Q: What does rev-vdW-DF2 on r2SCAN+rVV10 geometries give for the reaction Al-O + CH3OH → Al-OCH3 + H-O of one molecule with one Al-O bond in amorphous Al2O3 (at one 1.73 Å bond picked for a low transition state, with the attacked Al bonded to 4 O, and the leaving O to 3 Al at angles of 127° and 134° to the bond) (remark: barely checked against measurements; a learned potential made the glass; other bonds change too; probably about 0.2 eV too low, to judge by coupled cluster on molecules; the search is unsure in glasses with a metal; includes the molecule's move from another atom, where it may react more easily; the attacked bond doesn't fully break)?
A: The barrier height from the molecule's lowest-energy configuration adjacent to the bond is 0.35 eV.

Q: What does r2SCAN give for cubic Al1 Ni1 (space group Pm-3m, #221) ([111] tensile test at a constant confining pressure of 4 GPa, other stresses relaxed, stress and strain measured from the hydrostatically compressed state) (remark: past the first instability in r2SCAN)?
A: The smallest nickel–aluminum separation at maximum stress between atoms that were neighbours at zero strain is 2.43 Å, the largest separation of initially neighbouring nickel and aluminum atoms at the highest stress reached is 3.07 Å, the shortest Ni–Ni bond length at peak stress among bonds present in the unstrained crystal is 3.01 Å, the largest separation of initially neighboring nickel atoms at the highest stress reached is 3.01 Å, the shortest Al–Al bond length at peak stress among bonds present in the unstrained crystal is 3.01 Å and the largest separation of initially neighboring aluminum atoms at the highest stress reached is 3.01 Å.

Task: estimate the r2SCAN+rVV10//rev-vdW-DF2 result for the elementary step SiH3N(C(CH3)(NCH(CH3)2))(CH(CH3)2)* → SiH2N(C(CH3)(NCH(CH3)2))(CH(CH3)2)* + H* over CoSi2(111) with Si termination (remark: not checked against measurements).
Answer: energy of reaction with all species adsorbed separately -1.77 eV

Task: estimate the DD-PBE0 on HSE06 geometries result for O-site As in zincite (ZnO) (charge 0, spin 1/2, about Cs symmetry, nucleus: O with 4 Zn at 1.96 to 1.98 Å, 3.32 Å from the atom with the most spin, mean of 2 alike).
Answer: ¹⁷O Fermi contact term -12.8 MHz, A_dip(¹⁷O) (A∥ = A_iso + 2A_dip) -4.77 MHz, ¹⁷O NQCC -0.96 MHz and net unpaired spin inside the atomic Voronoi polyhedron 0.029 electrons

Task: estimate the RPBE//rev-vdW-DF2 result for CHCHCH on Si-terminated TaSi2(10-12) (remark: the same calculation in rev-vdW-DF2 missed its lab check).
Answer: E_form using CH4 gas and H2 gas as references 3.32 eV

Task: estimate the PBEsol ΔSCF on r2SCAN+rVV10 geometries result for a C atom (bonded to O, and to Ir of the surface) of intact adsorbed Mo(CO)6 on Ir(111), with a quarter layer of O in fcc hollows (2×2) (coverage 0.98 per nm²) (remark: its lab check passed, but had no case like this; partly dissociated, with a bond stretched by over 18%; at best metastable, as a reacted form is lower; a bond of the surface opens).
Answer: C 1s BE (vs. E_F, one-point calibration to experiment) 286.15 eV

Task: estimate the r2SCAN result for a Ga atom (bonded to 4 O; to 5 O without the defect; 2.35 Å from the defect) at an O vacancy (charge +2; the missing O was bonded to 3 Ga and 1 Zn; nearest metals Ga at 2.1 Å, Zn at 2.3 Å, Ga at 2.4 Å, Ga at 2.4 Å and Ga at 3.1 Å) in a-InGaZnO4 (low density, 5.53 g/cc) (remark: such values missed their lab check; a learned potential made the glass).
Answer: ⁷¹Ga quadrupole coupling constant (C_Q) -16.9 MHz and quadrupole asymmetry parameter η 0.88

Q: What does harmonic transition-state theory on RPBE//rev-vdW-DF2 give for Ta–ligand bond breaking in Ta(N(CH3)2)5* to form Ta(N(CH3)2)4* and N(CH3)2* on the Al-terminated Al3Ta(110) slab (remark: the reactant is unbound in this method, so this means little)?
A: The log₁₀ of the forward rate constant k_f (s⁻¹) at 200 °C is -9.1, the log₁₀ of the forward rate constant k_f (s⁻¹) at 300 °C is -6.0 and the log₁₀ of the forward rate constant k_f (s⁻¹) at 400 °C is -3.8.